Calculated properties

| crystal | system | theory | remark | energy change on reactive adsorption of the gas-phase molecule (negative if exothermic) [eV] |
|---|---|---|---|---|
| EtSH adsorbed on α-cristobalite SiO2(101) with 4.9 OCH3 per nm² | coverage 0.61 per nm², reacted: split into C3H8S (with CH3 from the surface, unbound) and H (on O), 1 S-H bond opened | HSE06-D3//r2SCAN+rVV10 | not checked against measurements; other products may be lower | -1.13 |